Simulation summary

Task: estimate the GGA-PBE result for Na2CoCrO4 (space group P-3m1, no. 164).
Answer: formation energy from the elements -1.61 eV atom⁻¹

Q: What does MS2 give for In3P2As (space group I-4m2, no. 119) (remark: doubtful: it includes the strain energy of another functional's geometry)?
A: The energy relative to the ordered C222 structure is 0.430 meV atom⁻¹.

Task: estimate the GGA-PBEsol result for delafossite YCuO2 (space group R-3m, no. 166) (+0.5% axial strain in the [0001] direction).
Answer: lowest optical-branch frequency at the BZ center (negative for an imaginary mode) 123.5 cm⁻¹, average high-frequency dielectric constant 5.023, isotropically averaged refractive index n(λ → ∞) 2.241 and Δn (n_e − n_o) -0.133

Task: estimate the GGA-PBEsol result for K2CoI4 (space group P21/m, no. 11) (+0.8% isotropic strain within the (001) plane).
Answer: maximum distance from Co to its first-shell neighbors 2.540 Å and strain perpendicular to the (001) plane -0.730 %

Task: estimate the GGA-PBEsol result for w-BN (space group P63mc, no. 186) (-1% isotropic strain within the (11-20) plane).
Answer: lowest optical-branch frequency at the BZ center (negative for an imaginary mode) 468.4 cm⁻¹ and average high-frequency dielectric constant 4.625
In experiments on unstrained BN (zincblende, F-43m), the electronic permittivity is 4.5.

Q: What does B3LYP give for Sn4SiGe3N8 (space group P1, no. 1)?
A: The computed E_g (direct) is 2.898 eV.

Task: estimate the r²SCAN result for Sc7Cl10 (space group C2/m) (-0.5% biaxial strain in the (001) plane).
Answer: density of electronic states g(E) within roughly 0.4 eV on either side of the Fermi level 0.455 states/eV per atom

Q: What does DFT-LDA give for GeSi3 (space group R-3m, no. 166)?
A: The computed E_g (direct) is 0.301 eV.